Computed values

CoSi2 (Fm-3m, No. 225), (111) cleavage through a layer of substitutional Sc on Co sites, fluorite type, Sc at 2.05 per nm² (1 per 4 in-plane primitive cells), neutral, cleavage between atomic planes 1.53 Å apart, Si-outermost on each side, Sc already in the bulk prior to cleaving
functional: r2SCAN
partial charge on scandium from Bader analysis: 1.34 e
shortest scandium-silicon distance: 2.596 Å
expansion perpendicular to the sheet: 0.13 Å

W2C (P-31m, No. 162), vacancy-mediated scandium diffusion, occupying the W lattice site, associated with a missing W atom
functional: r2SCAN
Bader charge on Sc at the saddle point: 1.55 e
local magnetic moment on Sc in the transition state: 0 Bohr magnetons
saddle-point relaxation volume: 1.8 Å³
closest Sc-C contact in the saddle-point configuration: 2.17 Å

Ni2Al3 (P-3m1, No. 164), scandium-on-aluminum substitution, lowest-energy inequivalent site
functional: r2SCAN
partial charge on scandium from Bader analysis: 1.49 e
local magnetic moment on Sc: 0 Bohr magnetons
Ω_rel: 7.9 Å³
shortest scandium-nickel distance: 2.49 Å
shortest scandium-aluminum distance: 2.93 Å

one excess Sc atom in methyl-terminated silicate glass (SiCOH) having 2 methyl groups per 3 Si atoms, in charge state +1, mean value across supercells
functional: r2SCAN
remark: the glass is a bond-switching model
Bader charge of Sc at the start of migration: 2.08 e
net spin moment at the initial site of the migration path: 0.0 Bohr magnetons
NN distance of Sc (initial state, IS, of the migration path): 1.86 Å
strain energy of the glass in the initial state of migration: 9.42 eV

HfC (Fm-3m, No. 225), vacancy-mediated scandium diffusion, occupying the Hf lattice site, associated with a missing Hf atom
functional: r2SCAN
Bader charge of Sc in the lowest-energy configuration: 1.70 e
magnetic moment of the scandium atom in the minimum-energy configuration: 0 Bohr magnetons
defect-induced volume change upon relaxation, lowest-energy state: 1.4 Å³
shortest Sc–C interatomic distance in the most stable configuration: 2.21 Å

AlN, scandium-on-aluminum substitution neighboring an yttrium-on-aluminum substitution, charge 0, atom: Sc with 5 N at 2.03 to 2.82 Å, part of the defect
functional: r2SCAN
Sc Bader charge q (ground state): 1.83 e